Computed values

Formula	Case	Functional	Remark	Result
hydrogen in an interstitial site at the 4H-SiC(0001)/TiN(111) interface	3.05 × 10¹⁴ atoms per square centimeter	r2SCAN meta-GGA	the contact is strongly strained; an idealized interface; this method failed its lab check on Si and Ge	segregation energy (from the interior of 4H-SiC) -1.99 eV; segregation energy (from the interior of TiN) -1.12 eV; partition energy (inside TiN less inside 4H-SiC) -0.87 eV
S in place of Si at the interface of PtSi(001) on Si(001)	0.84×10¹⁴ per cm²	r2SCAN meta-GGA	another sort of site lies lower; the reference site may not be converged; an idealized interface; this method failed its lab check	segregation energy (from the interior of Si) -2.09 eV; segregation energy (from the interior of PtSi) -2.56 eV; partition energy (inside PtSi less inside Si) 0.47 eV
substitutional Se on the As site at the Al$_{0.5}$Ga$_{0.5}$As/GaAs(001) interface	0.78 × 10¹⁴ atoms per square centimeter	r2SCAN meta-GGA	-	segregation energy (from the interior of GaAs) -0.06 eV; segregation energy (from the interior of Al0.5Ga0.5As) 0.01 eV
B in place of Si at the interface of NiSi2(111) on Si(111), type B	1.95×10¹⁴ per cm²	r2SCAN meta-GGA	a lone dopant may differ; an idealized interface; this method failed its lab check	segregation energy (from the interior of Si) -0.16 eV; segregation energy (from the interior of NiSi2) -0.59 eV; partition energy (inside NiSi2 less inside Si) 0.43 eV